Computed values

[r²SCAN+rVV10] SnBr2 (P4322): formation energy = -0.77 eV/atom; vs lab value: SnBr2 (Pnma): formation enthalpy -61.4 kcal/mol (298 K)